Computed values

When titania (No. 227) is calculated with HSE06, the Debye temperature from elastic wave velocities is 379.1 K. In experiments on TiO2 (rutile, P42/mnm), the Debye temperature is 780.1 K (298 K, from elastic constants, Hill average of single-crystal elastic constants, ultrasonic pulse). We ran r2SCAN+D3(BJ) on Cu2TeI6 (R-3) and found that its compression modulus is 16 GPa. We ran r2SCAN on CZGS (No. 40) (under biaxial strain of -2% in the (001) plane) and found that its volume per atom is 18.2 Å3/atom. When Co3Rh5 (No. 123) (lattice fixed to that of Co3Pd5) is calculated with HSE06, the net magnetization is 1.52 μB/atom. We ran SevenNet-l3i5+D3(BJ) (machine-learned potential) on C3H5As3O8 (No. 36) and found that its volume per atom is 11.1 Å3/atom. We ran vdW-DF3-opt2 on Xe (Fm-3m) and found that its theoretical E_g (direct) is 5.956 eV. When Xe (fcc, Fm-3m) is measured, the band gap is 9.3 eV. We ran PBEsol on Ni4TiSi3 (No. 35) and found that its compression modulus is 186 GPa. We ran r2SCAN on La2PtAs2 (No. 194) ((0001) in-plane biaxial strain of +3%, no out-of-plane cell relaxation) and found that its mean nearest-neighbor separation is 2.945 angstrom, its shortest La nearest-neighbour distance is 3.174 angstrom and its largest La–ligand distance in the first coordination shell is 3.291 angstrom. We ran PBEsol on Hf2W2C3 (No. 12) and found that its volume per atom is 12.4 Å3/atom. When MnRh (Pm-3m) is calculated with HISS, the N(E) within ~0.2 eV of E_F is 0.422 states/eV per atom, the spin polarization near E_F is 7.77 % and the largest on-site spin moment is 4.268 Bohr magnetons. Measurements on MnRh (tetragonal CuAu (L1_0) type, P4/mmm) find an ordered moment of 2.3 μB (for Mn, 77 K, neutron diffraction). When SrPdBi2O6 (No. 146) is calculated with WC, the CBM effective mass is 1.16 m_0. We ran PBEsol on Sn3Pb5O8 (Cm) and found that its ΔE_f is -1.22 eV per atom. We ran PBEsol on MnPt7Si2 (No. 139) (uniaxial [001] strain of -2%) and found that its volume per atom is 14.9 Å3/atom. When Fe14CoPb (No. 65) is calculated with optPBE-vdW, the N(E) within ~0.4 eV of E_F is 0.926 states/eV per atom, the spin polarization near E_F is -3.27 % and the largest on-site spin moment is 2.359 Bohr magnetons. When PbMg5Se6 (C2/m) is calculated with LDA, the theoretical bandgap energy is 1.49 eV. When ZnGeSe3 (R-3) is calculated with MACE-MPA-0 (machine-learned potential), the compression modulus is 27 GPa.